{"compound": "Ca1 Te5 Y4", "space_group": "I4/m, No. 87", "method": "r²SCAN+rVV10", "R(450 nm) [%]": 14, "R(550 nm) [%]": 11, "R(633 nm) [%]": 27, "R(650 nm) [%]": 32}